Calculated properties

wet-etch step in which H₃PO₄(aq) and H₃O⁺(aq) together cleave the B-O bond of B(OH)₂-OSi(OH)₃ (model cluster for borosilicate glass), 3 further explicit waters, etchant at 1 mol/L, its parts already together, associative path | ωB97M-V/SMD//B3LYP-D4 (remark: this method missed its lab check) | ΔE_elec of the product complex vs. separated reactants -35.6 kJ/mol
pristine monoclinic HfO₂(001), surface O atom (bonded to 2 Hf, and to B of the adsorbate; level with the adsorbate-free surface's top heavy atom) beside intact adsorbed BCl3, coverage 0.95 per nm² | HSE06 ΔSCF on r2SCAN+rVV10 geometries (remark: its lab check passed, but had no case like this; the surface is metastable, as it has a lower form; at best metastable, as a reacted form is lower; a bond of the surface opens) | O 1s BE (vs. E_vac of the adsorbate-free surface, one-point calibration to experiment) 537.23 eV | O 1s core-level shift with respect to the substrate line 1.19 eV
an intermediate of the gas-phase ligand exchange Sc(Me-amd)3 + AlH3 → ScH(Me-amd)2 + AlH2(Me-amd), singlet, with both the old and the new bonds; Me-amd: N,N'-dimethylacetamidinate | PBE0-D3(BJ)//ωB97X-D3(BJ) (remark: not checked against measurements) | H − H(separated reactants) at 298 K -166.1 kJ/mol
B1 MgO, V_Mg-Ga_Mg pair, in its lowest form at each charge | HSEsol (remark: not checked against measurements) | V_rel (q = +1, E_F = VBM) 0.4 Å^3 | defect relaxation volume in charge state +1 at E_F = E_CBM 10.6 Å^3
amorphous oxide with a metal composition of In:Ga:Zn = 1:1:4, O atom (bonded to 1 Ga and 2 Zn; 2.37 Å from the defect) at interstitial H (charge +1; as a hydroxyl; nearest metals Zn at 2.3 Å, Ga at 2.4 Å, Zn at 2.5 Å, Ga at 2.6 Å and Zn at 3.1 Å) | LAK on r2SCAN geometries (remark: such values missed their lab check; a learned potential made the glass; includes a lasting rearrangement of the glass; the sign means little, as η is near 1) | ¹⁷O quadrupole coupling constant (C_Q) -3.95 MHz
bare (010) β-Ga₂O₃, Si atom (in Cl2Si; bonded to 2 Cl, and to 2 O of the surface) of reacted SiCl4 (split into Cl2Si (on O) and 2 × Cl (on Ga)), coverage 0.73 per nm² | HSE06 ΔSCF on r2SCAN+rVV10 geometries (remark: its lab check passed, but had no case like this; the surface is metastable, as it has a lower form; other products may be lower) | Si 2p3/2 BE (vs. E_vac of the adsorbate-free surface, one-point calibration to experiment) 108.78 eV
a 3-atom Bi cluster on W(110), with half a layer of O in threefold hollows (2×1), lowest form found, unreacted with the surface | RPBE (remark: the same calculation in r2SCAN+rVV10 missed its lab check) | binding energy per atom relative to isolated adatoms (positive = bound) -0.05 eV | E_(N−1) + E_1 − E_N (adsorbed clusters and isolated adatom) -0.09 eV | mean adsorption energy per atom relative to free atoms (positive = exothermic) 2.28 eV
H₃PO₄-assisted hydrolysis of the Si–O bond in the SiO₂ cluster model Si(OH)₃-OSi(OH)₂F in aqueous solution, 3 further explicit waters, etchant at 1 mol/L, associative path | ωB97M-V/C-PCM//B3LYP-D4 (remark: this method missed its lab check) | effective activation Gibbs energy at 25 °C (maximum rise above the lowest preceding minimum, reactants included) 65.4 kJ/mol | log10(k_Eyring/s⁻¹) per bond at 25 °C with 1 mol/L etchant 1.3
non-crystalline In-Zn oxide of metal composition In:Zn = 5:1, In atom (neighbours O at 2.04, 2.11, 2.31 and 2.39 Å; H at 1.78 Å; nearest metal In at 3.23 Å; 1.78 Å from the defect) at an O vacancy holding one H (charge +1; as H on metal; the missing O was bonded to 3 In; nearest metals In at 2.1 Å, In at 2.3 Å, In at 2.4 Å, Zn at 3.1 Å and In at 3.8 Å) | r2SCAN ΔSCF (remark: not checked against measurements; a learned potential made the glass; without the cell's charged background, about 0.2 eV higher per unit of positive charge) | In 3d BE shift vs. mean In BE of the defect-free film 0.45 eV
alpha-cristobalite SiO₂ (101) surface carrying 4.9 × 10¹⁴ single silanols/cm², band of the bend of CH bonded to two C and O (mixed with the umbrella of CH3 bonded to C; 6 modes per cell) at the reacting site after the step O-H* + Hf(OiPr)4 → O-Hf(OiPr)3* + iPrOH, 1.6 nm² cell | DFT-PBEsol (remark: not checked against measurements; another conformer than in r2SCAN+rVV10; the product may have lower forms) | infrared intensity per cell for polarization perpendicular to the surface 6.3 km/mol
V_O near an interface of Hf₀.₅Zr₀.₅O₂/SiO₂/Si(001), 0.2 Å into the Si from interface 4, the lower (001) face of Si against SiO2, at a site bonded to 2 Si | DFT-HSE06 (remark: one site in one model; this method missed its lab check) | isotropic 29Si hyperfine parameter at the most spin-polarized atom in charge state -1 -406.7 MHz
V_O defect in amorphous In-Sn oxide, In/Sn = 9/1, mean over 6 sites with 4 In around the O site | DFT-HSE06 (remark: a learned potential made the glass; not checked against measurements; the RPA puts such levels lower in energy; some of its traps are shallow in r2SCAN, and may ionise in a larger cell; leaves out sites that trap nothing; at some sites another trap is over 1 eV lower) | transition level ε(0/2+) measured down from the CBM -0.82 eV | E_c − E(+2/0), both charge states taken after any downhill hop -1.00 eV | E_c − E_t(+2/0), both charges kept at one site -0.50 eV
excess helium atom in a-MoN, mean over cells, without zero-point energy | DFT-r2SCAN (remark: not checked against measurements; a learned potential made the glass) | E_sol per atom at the most stable site, He gas reference 0.95 eV
SiO₂/4H-SiC (polar faces), added Sb atom (bonded to 3 C at 2.09 to 2.10 Å; 0.5 Å into the 4H-SiC from the interface at the Si face (0001) of 4H-SiC) at a Si dangling bond (backed by three C) with Sb in place of the Si (charge +1; spin moment 1 μB; 0.5 Å into the 4H-SiC from the interface at the Si face (0001) of 4H-SiC) in a stack | DFT-HSE06 (remark: one small model of the interface) | q_IAO(Sb) in the ground state 1.20 e
freestanding HfO₂ membrane with (1̄11) faces and 6 cation layers, derived from the monoclinic P21/c polymorph, bare, doped with 2 Lu for Hf and 1 O vacancy per 44 Å² cell, dopants in the second cation layer | PBEsol on r2SCAN+rVV10 geometries (remark: the same calculation in r2SCAN+rVV10 missed its lab check; includes a move of the O vacancy to the surface) | Lu segregation energy from the middle of the slab, negative values favourable -0.483 eV per Lu
amorphous In-Ga-Zn oxide (In:Ga:Zn = 2:3:1), O atom (bonded to 4 In; 3.68 Å from the defect) at interstitial H (charge -1; as a hydroxyl; nearest metals In at 2.3 Å, Ga at 2.5 Å, Ga at 2.6 Å, Ga at 2.7 Å and Zn at 3.0 Å) | DFT-r2SCAN (remark: such values missed their lab check; a learned potential made the glass; metals trap two of the electrons, and in HSE06 such forms are almost never as stable as charge +1; includes a lasting rearrangement of the glass) | ¹⁷O quadrupole coupling constant (C_Q) -1.85 MHz | quadrupolar asymmetry parameter η_Q 0.66
clean TiN(100) after substituting O for N at 5.6 nm⁻², recoil ejection of TiO from the surface, kick along the outward normal to the group TiO as a whole with ligands that it shared with its neighbours, which has 3 Ti-N, 1 Ti-O and 4 O-Ti bonds to the surface and whose Ti lies 0.27 Å below the highest atom, 0.71 nm² cell at 0 K, one trajectory after a recoil of 11.17 eV | r2SCAN molecular dynamics | outward normal displacement Δz of TiO at 9.2 fs 0.52 angstrom | outward normal displacement Δz of TiO at 19.35 fs 1.05 angstrom | outward normal displacement Δz of TiO at 30.47 fs 1.56 angstrom | outward normal displacement Δz of TiO at 43.15 fs 2.04 angstrom | outward normal displacement Δz of TiO at 60.35 fs 2.57 angstrom | outward normal displacement Δz of TiO at 79.23 fs 3.06 angstrom
clean RuO₂(110), ordered monolayer of the carboxylic acid C9H18O2 (R-COOH → RCOO* + H*, R = octyl, H* on a surface anion), 3.4 molecules per nm², 2 per cell | r2SCAN+rVV10 on rev-vdW-DF2 geometries (remark: this kind of calculation missed its lab check; r2SCAN+rVV10's magnetism here may be an artefact; such changes were mostly too negative; without spin, though the layer may be magnetic) | change in work function after coating (Δφ) -0.75 eV
Al₂Au (Fm3̄m, #225), vanadium substitutional on Al, rich limits set by the pure elements or spontaneous vacancies, ignoring other compounds | optB86b-vdW on r2SCAN geometries (remark: not checked against measurements) | solution energy of V under Au-rich conditions, relative to bulk V 0.98 eV | solution energy of V under Al-rich conditions, relative to bulk V 1.64 eV
BP (F-43m) with 6.25% of the P atoms replaced by Si (2.7×10²¹ cm⁻³), periodic array of neutral dopants, at the undoped r2SCAN lattice, no spin-orbit coupling | HSE06 on r2SCAN geometries (remark: not checked against measurements; the Fermi level is uncertain) | VBM position above E_F 0.511 eV | depth of the Fermi level below the CBM 2.244 eV
amorphous oxide with a metal composition of In:Ga:Zn = 5:1:3, O atom (bonded to 2 In, 1 Ga and 1 Zn; 3.07 Å from the defect) at an O vacancy with one H 2.5 Å away (charge -1; as H on metal; the missing O was bonded to 2 In, 1 Ga and 1 Zn; the metals nearest to the vacant site are In at 1.8 Å, In at 1.9 Å, In at 2.7 Å, In at 3.3 Å and Ga at 3.6 Å) | HSE06 on r2SCAN geometries (remark: such values missed their lab check; a learned potential made the glass; it may ionize in a larger cell; metals trap two of the electrons, and in HSE06 such forms are almost never as stable as charge +1) | ¹⁷O quadrupole coupling constant (C_Q) -3.68 MHz
hexagonal GaN, Ca_Ga-Be_Ga pair, in its lowest form at each charge | DD-r2SCAN (remark: the pair may not be bound; not checked against measurements) | V_rel (q = -2, E_F = VBM) 5.1 Å^3 | defect relaxation volume in charge state -2 at E_F = E_CBM -7.0 Å^3 | strain derivative of the defect formation energy, dE_f/dε, for biaxial tension in the (001) plane, q = -2, E_F at the VBM -99 meV/% | dE_f/dε for uniaxial stress ∥ [100] (ε > 0 in tension, q = -2, E_F = E_VBM, min. over orientations) -39 meV/% | max ∂E_form/∂ε for [100] uniaxial stress, tension positive, maximum taken over orientations, charge state q = -2, ε_F = VBM -21 meV/%
[Hf(C₂H₃O₂)₂(OH)₂(H₂O)₂] = [Hf(C₂H₃O₂)₂(OH)₃(H₂O)]⁻ + H⁺ in aqueous solution, ligand, in any protonation state: acetate | ωB97M-V/SMD//B3LYP-D4 with 12 explicit outer waters plus a DLPNO-CCSD(T) correction found without them (remark: the same calculation in ωB97M-V/SMD missed its lab check; the method's mean absolute error on like measurements is 1.9 log units) | acid dissociation exponent at 25 °C 5.9
the gas-phase ligand exchange RhF6 + Ga(CH3)3 → Rh(CH3)F5 + Ga(CH3)2F | ωB97X-D3(BJ) (remark: a species has a lower, rearranged form; a species is a high-lying quartet, not what would really form) | ΔS_r(T = 298 K, P = 1 bar) 42.2 J/(mol K) | zero-point energy correction to the reaction enthalpy 0.1 kJ/mol
BP (F-43m), cleavage on the (111) plane, cut between atomic planes 1.96 Å apart, with B outermost on one side and P on the other | DFT-r2SCAN | energy per unit area to pull the two half-crystals rigidly apart by 0.15 Å 0.204 J/m^2 | energy per unit area to pull the two half-crystals rigidly apart by 0.3 Å 0.661 J/m^2 | energy per unit area to pull the two half-crystals rigidly apart by 0.45 Å 1.224 J/m^2 | energy per unit area to pull the two half-crystals rigidly apart by 0.53 Å 1.539 J/m^2 | energy per unit area to pull the two half-crystals rigidly apart by 0.6 Å 1.814 J/m^2 | energy per unit area to pull the two half-crystals rigidly apart by 0.8 Å 2.576 J/m^2
β-Si₃N₄(0001) functionalized with NH₂ at 6.0/nm² and NH at 6.0/nm², band of the bend of NH bonded to two Si (mixed with the bend of CH bonded to two C and Ru; 2 modes per cell) at the reacting site after the step N-H* + Ru(EtCp)(dmpd) → N-Ru(EtCp)* + Hdmpd (dmpd = 2,4-dimethylpentadienyl), 1.5 nm² cell | DFT-PBEsol (remark: not checked against measurements; the product may have lower forms) | infrared intensity per cell for polarization perpendicular to the surface 5.2 km/mol
Mg-alloyed rock-salt CaO containing 2 Mg in place of Ca per 16 formula units, one quasi-random cell, stress-free, space group Fmmm, pseudocubic axes a ≤ b ≤ c | DFT (LDA) (remark: the same calculation in PBEsol on the r2SCAN+rVV10 structure missed its lab check) | optical relative permittivity parallel to a 3.83 | clamped-ion permittivity along the b axis 3.84 | clamped-ion dielectric constant in the c direction 3.84
gaseous CoI(CO)3, name: tricarbonyliodocobalt | binary-encounter-Bethe (BEB) theory on Hartree-Fock orbitals with an ωB97M-V threshold (remark: not checked against measurements; its ionization threshold is unsure; a ground state's spin is unsure) | total electron ionization cross section at 10 eV 1.10 Å² | total electron ionization cross section at 12 eV 2.57 Å² | total electron ionization cross section at 15 eV 4.46 Å² | total electron ionization cross section at 20 eV 6.98 Å² | total electron ionization cross section at 30 eV 11.2 Å²
monoclinic ZrO₂, N_O-N_O pair, charge +2, at a 3-fold site of O, C1 symmetry, local vibrational mode: the only one, mainly a stretch of N-N | RPBE at r2SCAN's lattice (remark: its lab check passed, but had no case like this; the ground state's spin is unsure) | harmonic frequency 1437 1/cm
1e⁻/1H⁺ reduction of [TiF₅(OH)]²⁻ to [TiF₅(H₂O)]²⁻ in water | ωB97M-V/SMD//B3LYP-D4 with 12 explicit outer waters (remark: the method's mean absolute error on like measurements is 0.19 V) | E⁰ vs. standard hydrogen electrode -0.06 V
gas-phase protolysis Ru(EtCp)(dmpd) + HI → Ru(dmpd)I + EtCpH, EtCpH: 1-ethylcyclopentadiene, dmpd: 2,4-dimethylpentadienyl | r2SCAN-D4//ωB97X-D3(BJ) (remark: the same calculation in ωB97M-V missed its lab check on activation energies; a structure keeps a stray imaginary mode; a lower saddle may exist) | activation enthalpy at 298 K relative to the separated reactants on the singlet surface 130.9 kJ/mol
S diffusion along the coincidence interface of Cu(111) with C-terminated 3C-SiC(-1-1-1), matched at 13:9 surface cells, rotated by 13.9°, SiC strained by -1.4% and -1.4% | DFT-PBEsol (remark: the same calculation in r2SCAN missed its lab check; an idealized interface; may depend on the cell's width) | Q = E_f + E_m along [1̄01] (E_f = 0 if no defect must form) 2.22 eV | Q = E_f + E_m along [12̄1] (E_f = 0 if no defect must form) 2.22 eV | activation energy in the easiest direction minus the bulk value 0.61 eV | activation energy of the triple product sδD_gb minus that of bulk diffusion (easiest direction) -0.37 eV